Simulation summary

Compound  Space group  Functional  Result
TlHgMn$_2$Cl$_8$  P$\bar{1}$  r2SCAN+U+rVV10  heat of formation -1.14 eV/atom
ZnMnF$_4$  P2$_1$/c  r2SCAN+U shifted to the HSE06 gap  refractive index in the long-wavelength limit 1.51; optical dielectric constant 2.27; n at 589 nm 1.52; birefringence Δn at long wavelengths 0.023; optical anisotropy Δn (589 nm) 0.024; Abbe's number 71
TiW$_3$  P4/mmm  r2SCAN  Re(ε) at 633 nm -1.5; imaginary part of the dielectric function at 633 nm 25
RbKReBr$_6$  P$\bar{3}$1c  r2SCAN+rVV10  Rb 4p electron count per atom (filled states) 6.0; VBM-referenced center of mass of the occupied Rb 4p partial DOS -9.75 eV; K 3p electron count per atom (filled states) 6.0; VBM-referenced center of mass of the occupied K 3p partial DOS -12.95 eV; Re 5d electron count per atom (filled states) 5.1; VBM-referenced center of mass of the occupied Re 5d partial DOS -2.70 eV